monoclinic H2S2Zr in C2/m | r2SCAN+D3(BJ) | lattice constant b: 3.676 Å | density: 2.695 g/cm³ | mean distance to the nearest neighbour: 1.836 Å | mean distance from Zr to its 6 nearest neighbours: 2.564 Å
cubic ordered W0.5Mo0.5 in Fd-3m | hybrid DFT (HSE06) (remark: doubtful) | density of states within about 0.2 eV of the Fermi level: 0.344 states/eV per atom | mean Fermi velocity: 6.509 10⁵ m/s
tetragonal CoCsK2O2 in I4/mmm, Rb dopant on a Cs site (Rb_Cs), 1 of 5 replaced | mBEEF (remark: doubtful: it includes the strain energy of another functional's geometry) | substitution energy: 0.0 eV
NiSi2Ti, (100)-oriented slab, approximately 11 Å thick, indexed in the ordered unit cell, with Zr on the outermost Ti sites | DFT (PBEsol) | work function: 4.2 eV
tetragonal Al6Co2Rh3Ru in P4/mmm, neutral Rh vacancy (V_Rh) (next to 8 Al, 2 Co and 4 Rh), calculated in a cell of 48 atoms | DFT (r2SCAN) | mean outward shift of the defect site's first shell of neighbours: -0.017 Å | largest shift of a host atom: 0.031 Å
tetragonal InN3Sc2 in P4/nmm, (001) facet, thickness t = 13.6 Å | hybrid DFT (HSE06) | ionization energy: 4.5 eV
hexagonal AuBiIn in P6_3mc, (11-20) facet, thickness t = 6.7 Å | hybrid DFT (HSE06) | calculated band gap: 0.0 eV
orthorhombic Ca2Rh4SbSn3 in C222, Ga dopant on a Sn site (Ga_Sn) (4-fold site), 1 of 9 replaced | BEEF-vdW (remark: doubtful: it includes the strain energy of another functional's geometry) | substitution energy: -0.3 eV
Zr5CN4 in Immm | PET-OMAD-S (machine-learned potential) | formation energy: -1.8 eV per atom
cubic Ge6Os7Yb4 in Im-3m | r2SCAN+SOC | density of states within about 0.4 eV of the Fermi level: 2.063 states/eV per atom
hexagonal Ni5Si in P-62m, Mn dopant on a Ni site (Mn_Ni) (next to 9 Ni and 3 Si), 1 of 30 replaced | HISS (remark: doubtful) | net spin moment of the cell: 21.72 μB
face-centered cubic Pd, (311) facet, thickness t = 10.5 Å | hybrid DFT (HSE06) | density of states within about 0.2 eV of the Fermi level: 1.112 states/eV per atom
ScInAl2N4 in C2/m | TM (remark: doubtful: it includes the strain energy of another functional's geometry) | formation energy: -1.0 eV per atom
tetragonal InSn2Y2 in P4/mbm | r2SCAN+D3(BJ)-ATM | volume: 27 Å³ per atom
tetragonal Br5ClRb2Zr in I4mm | SevenNet-0 (machine-learned potential) | formation energy: -1.8 eV per atom
IrCo2Pt in R-3m, (11-20) surface, 5.3 Å film | DFT (PBEsol) | calculated band gap: 0.0 eV